First-principles data

| formula | space group | case | theory | remark | result | experiment |
|---|---|---|---|---|---|---|
| PtBiS | P213 | - | LAK | - | electronic density of states near the Fermi level (within about 0.4 eV) 0.430 states/eV per atom | - |
| Sr2CdZnO2S2 | P3m1 | on the lattice of Ba2CdZnO2S2 | r²SCAN+rVV10 | - | modulus of rigidity (Hill average) 23.67 GPa; polycrystalline Young's modulus (Hill) 59.01 GPa; elastic constant C<sub>11</sub> 77.07 GPa; elastic constant C<sub>12</sub> 25.40 GPa; elastic constant C<sub>13</sub> 20.61 GPa | - |
| Co<sub>3</sub>MoW<sub>2</sub> | Pmm2, #25 | at 3 GPa | PBEsol | - | volume 12.7 Å3/atom | - |
| scandium dioxide | C2/m, #12 | +2.4% biaxial strain in the (001) plane | PBEsol | - | harmonic mean of the directional hole effective masses 1.560 mₑ; direction-averaged in-plane stress σ<sub>ip</sub> (positive for tension) 6.429 GPa | - |
| MoW5Ir4Ni2 | Cm | +2.4% biaxial strain in the (001) plane, other dimensions held | SOGGA | - | calculated bandgap 0.00 eV | - |
| Bi<sub>3</sub>In<sub>4</sub>Sb | I4mm, #107 | - | LDA (VWN) | - | calculated bandgap 0.00 eV | - |
| ordered SnS<sub>0.4</sub>Se<sub>0.4</sub>Te<sub>0.2</sub> | R3m, #160 | -0.8% biaxial strain in the (10-10) plane | MACE-MPA-0 (machine-learned potential) | doubtful: the cells may differ in a second way, such as a distortion that only some of them made, so their differences needn't come from the stated change | strain energy -0.511 meV atom⁻¹; direction-averaged in-plane stress σ<sub>ip</sub> (positive for tension) -0.263 GPa | - |
| GaMg | C2/m, #12 | - | HSE06 | doubtful: it includes the strain energy of another functional's geometry | formation enthalpy -0.11 eV atom⁻¹ | GaMg (I41/a): formation enthalpy = -21.07 kJ/mol (derived from measured fusion and liquid mixing enthalpies, fusion and mixing calorimetry) |